TiMoSe₄, As dopant on a Se site (As_Se) (next to 1 Mo and 2 Ti) in a sheet, with 4.17% arsenic by HSEsol => E_vac − EF 5.68 eV
CsPtF6, (11-20) film, about 8 Å thick (on the ordered crystal's own axes) by HSE => E_vac − EF 9.06 eV
chromium diarsenide(010) [No. 36], film thickness 11.3 Å by GGA-PBEsol => E_vac − EF 4.86 eV
Ti₂Ag(101) [No. 139], film thickness 8.4 Å by r²SCAN => E_vac − EF 3.44 eV
NbMoS₂Se₂, ultrathin sheet by HSE (remark: doubtful) => E_vac − EF 5.77 eV
BaPtGa₃, film with its surfaces parallel to the (100) planes, approx. thickness 11 Å, In instead of the outermost Ga by GGA-PBEsol => E_vac − EF 3.61 eV
PdGaAl(100) [No. 107], film thickness 8.3 Å by HSE => E_vac − EF 4.68 eV
FeCo2Ni [P4mm], (110) surface, 7.0 Å film by r²SCAN => E_vac − EF 4.48 eV
Hf₂Zr₇(101̄0) [No. 189], film thickness 7.5 Å by WC => E_vac − EF 3.57 eV
ZrRhAu(100) [No. 107], film thickness 8.5 Å by GGA-PBEsol => E_vac − EF 4.00 eV
TiTa₈(110) [No. 139], film thickness 13.9 Å by SOGGA => E_vac − EF 4.83 eV
ZrPdGe(001) [No. 62], film thickness 11.5 Å by r²SCAN => E_vac − EF 3.56 eV
Zr₄InGeN₂(112̄0) [No. 187], film thickness 4.9 Å by r²SCAN+SOC => E_vac − EF 3.29 eV
MgTi₄N₅(001) [No. 71], film thickness 14.9 Å by HSE => E_vac − EF 3.16 eV
LaNi₄Si₂(101) [No. 140], film thickness 5.1 Å by HSE => E_vac − EF 3.36 eV
AuCu2 [I41/amd], (001) surface, 5.7 Å film by v2-sregTM (remark: doubtful) => E_vac − EF 4.83 eV
MoPd₅(010) [No. 65], film thickness 17.4 Å by MS-B86bl => E_vac − EF 4.37 eV
HfNiSi₃(100) [No. 65], film thickness 7.7 Å by HSE => E_vac − EF 4.54 eV
Zr₆Ga₂Al, film with its surfaces parallel to the (101̄0) planes, thickness: approx. 13 Å, indexing: ordered cell, substitution: Si for outermost Ga by WC => E_vac − EF 3.08 eV
ZrCu₂Zn(110) [No. 225], film thickness 4.3 Å by HSE => E_vac − EF 3.99 eV
Hf₂TaSe₄Te₂ [No. 12], ultrathin sheet, 2 layers thick by SCAN+rVV10 => E_vac − EF 4.86 eV
TaNi6Cu5 [P2/m], (001) surface, 12.2 Å film by HSE => E_vac − EF 4.63 eV
Ca4Pt2Pd [R-3m], (10-11) surface, 8.3 Å film by r²SCAN => E_vac − EF 2.47 eV
Nb2Ni2GeSi [Pmc21], (010) surface, 21.3 Å film by GGA-PBEsol => E_vac − EF 4.19 eV
CaRu₂As₂(100) [No. 139], film thickness 6.2 Å by HSE => E_vac − EF 4.13 eV
Au3Sn2Sb2 [C2/m], (110) surface, 12.1 Å film by BLYP => E_vac − EF 4.15 eV
W6Ag [R-3], (10-10) surface, 3.4 Å film by HISS => E_vac − EF 4.81 eV
Au2InSn [Pmmn], (100) surface, 6.4 Å film by GGA-PBEsol => E_vac − EF 4.35 eV
Mg₃RhCu₂In₃(101̄0) [No. 189], film thickness 19.7 Å by r²SCAN => E_vac − EF 4.13 eV
BaPd₂Ga(112̄0) [No. 166], film thickness 4.4 Å by r²SCAN => E_vac − EF 3.55 eV
Pt3Sn4 [C2/m], (001) surface, 10.8 Å film by r²SCAN => E_vac − EF 4.59 eV
Au₂Al(100) [No. 62], film thickness 13.6 Å by GGA-PBEsol => E_vac − EF 4.70 eV